{"formula": "GaTaO₄ (gallium tantalum oxide)", "sg": "Cmc2₁", "case": "biaxially strained by +1% in the (010) plane", "xc": "GGA-PBE", "V/N [Å^3/atom]": 13.1}
{"formula": "PbSi₃O₈", "sg": "C2", "xc": "GGA-PBEsol", "V/N [Å^3/atom]": 15.4}
{"formula": "SrPbTi₂O₆ (strontium lead titanium oxide)", "sg": "I4̄2m", "case": "biaxially strained by +0.5% in the (001) plane", "xc": "GGA-PBE", "electron effective mass [mₑ]": 0.62}
{"formula": "Ta₄C₃Si", "sg": "P6₃/mmc", "xc": "GGA-PBEsol", "remark": "without LO-TO splitting", "top zone-centre optical mode [cm⁻¹]": 674}
{"formula": "Ge₃Si₃N₈", "sg": "R3", "xc": "MACE-MPA-0+D3(BJ) (machine-learned potential)", "V/N [Å^3/atom]": 10.5}
{"formula": "CdZnS₂ (cadmium zinc sulfide)", "sg": "P4̄m2", "xc": "GGA-PBE", "remark": "without LO-TO splitting", "top zone-centre optical mode [cm⁻¹]": 292}
{"formula": "Ga₄Te₃Se", "sg": "P3m1", "case": "[0001] axis strained uniaxially by +1%", "xc": "HSE06@PBE", "calculated Eg [eV]": 0.97}
{"formula": "LaFe2TiO6", "sg": "P3m1", "xc": "GGA-PBE", "E_form [eV/atom]": -2.00}
{"formula": "SnAsF", "sg": "F4̄3m", "case": "at p = 1.5 GPa", "xc": "GGA-PBE", "calculated Eg [eV]": 0.00}
{"formula": "WSeTe", "case": "sheet, +3% biaxial strain in its plane", "xc": "MS2", "remark": "doubtful", "ionisation energy [eV]": 4.88}
{"formula": "HfTi₃O₈ (hafnium titanium oxide)", "sg": "Cm", "case": "biaxially strained by +2% in the (100) plane", "xc": "GGA-PBEsol", "V/N [Å^3/atom]": 12.6}
{"formula": "CdSnO₃ (cadmium tin oxide)", "sg": "Pca2₁", "xc": "MACE-MPA-0 (machine-learned potential)", "G_VRH [GPa]": 54.84, "Hill-averaged Young's modulus [GPa]": 145.6, "polycrystalline Poisson's ratio ν (Hill average)": 0.328, "polycrystalline longitudinal sound velocity [km/s]": 5.450, "shear sound speed (polycrystalline) [km/s]": 2.760, "Debye temperature from elastic constants [K]": 393.0, "lab value": "CdSnO3 (perovskite structure, Pnma): longitudinal speed of sound 6.33 km/s (polycrystal), transverse speed of sound 3.38 km/s (polycrystal)"}
{"formula": "ScAsGa₄Al₂N₈", "sg": "I4̄m2", "case": "lattice parameters set to ScInGa₄Al₂N₈ values", "xc": "GGA-PBE", "⟨dNN⟩ [Å]": 1.962, "mean As-site bond distance (CN = 4) [Å]": 2.130}
{"formula": "PdNi", "sg": "R-3m", "case": "-1.5% uniaxial strain along [11-20]", "xc": "GGA-PBE", "average transverse strain [%]": 0.472}
{"formula": "Ca₂ZrTiO₆ (calcium zirconium titanium oxide)", "sg": "P4/mmm", "xc": "MS2", "remark": "doubtful: it includes the strain energy of another functional's geometry", "E_form [eV/atom]": -3.27}
{"formula": "ZrNiSi2", "sg": "Pmn21", "case": "+1.5% biaxial strain in the (100) plane", "xc": "r²SCAN", "DOS within ~0.2 eV of EF [states/eV per atom]": 0.265}
{"formula": "Ta₃Nb₃V₂N₈ (tantalum niobium vanadium nitride)", "sg": "P3m1", "case": "-3% axial strain along [112̄0] at fixed cross-section", "xc": "GGA-PBE", "calculated Eg [eV]": 0.00}
{"formula": "MgHf2O5", "sg": "Cmcm", "xc": "SevenNet-0 (machine-learned potential)", "G_VRH [GPa]": 59.15, "Hill-averaged Young's modulus [GPa]": 155.7, "polycrystalline Poisson's ratio ν (Hill average)": 0.316, "polycrystalline longitudinal sound velocity [km/s]": 5.565, "shear sound speed (polycrystalline) [km/s]": 2.888, "Debye temperature from elastic constants [K]": 404.2}
{"formula": "WSSe", "sg": "P-6m2", "case": "-2.4% biaxial strain in the (0001) plane, other dimensions held", "xc": "PBE+D3(BJ)", "strain energy [meV atom⁻¹]": 20.17, "avg. in-plane stress (+ = tension) [GPa]": -7.337}
{"formula": "Al3NPAs", "sg": "P3m1", "case": "-0.8% biaxial strain in the (0001) plane", "xc": "HSE", "calculated Eg [eV]": 0.00}
{"formula": "CaIn", "sg": "Pm-3m", "case": "-2% uniaxial strain along [111]", "xc": "PW91", "DOS within ~0.2 eV of EF [states/eV per atom]": 0.486, "avg. Fermi velocity vF [10⁵ m/s]": 8.915, "strain energy [meV atom⁻¹]": 2.916, "uniaxial normal stress (compression negative) [GPa]": -1.654}
{"formula": "SrCaO₂ (strontium calcium oxide)", "sg": "P4/mmm", "xc": "HSE06@PBE", "calculated Eg [eV]": 5.22}
{"formula": "NbV₃O₈ (niobium vanadium oxide)", "sg": "P2/m", "xc": "GGA-PBEsol", "E_form [eV/atom]": -2.52}
{"formula": "PbBiSbTe4", "sg": "I-4m2", "xc": "r²SCAN", "V/N [Å^3/atom]": 35.9}